{"compound": "amorphous SiO2 bearing 2.1 trimethylsiloxy (OSiMe3) groups and 2.1 OH groups per nm²", "system": "recoil ejection of H from the surface, 8.55 eV H recoil perpendicular to and away from the surface, site 3.80 Å below the outermost atom, 1 H–O surface bond, cell area 1.45 nm², 0 K, one run", "method": "r2SCAN molecular dynamics", "remark": "a learned potential made the glass", "attractive force drawing H back to the surface after 15.12 fs [eV/Å]": 0.59, "attractive force drawing H back to the surface after 18.27 fs [eV/Å]": 0.14, "attractive force drawing H back to the surface after 21.54 fs [eV/Å]": -0.03, "attractive force drawing H back to the surface after 24.84 fs [eV/Å]": -0.01, "attractive force drawing H back to the surface after 28.13 fs [eV/Å]": 0.01, "attractive force drawing H back to the surface after 31.43 fs [eV/Å]": 0.01}
{"compound": "initially bare Si(100), with buckled dimers (p(2×2)), then modified (added H: 10.2 per nm²)", "system": "recoil ejection of H from the surface, kick along the outward normal to the H atom, which has 1 H-Si bond to the surface and is outermost, 1.18 nm² cell at 0 K, one trajectory after a recoil of 3.694 eV", "method": "r2SCAN molecular dynamics", "attractive force drawing H back to the surface after 2.14 fs [eV/Å]": 2.89, "attractive force drawing H back to the surface after 4.94 fs [eV/Å]": 2.36, "attractive force drawing H back to the surface after 9.15 fs [eV/Å]": 0.80, "attractive force drawing H back to the surface after 15.17 fs [eV/Å]": 0.33}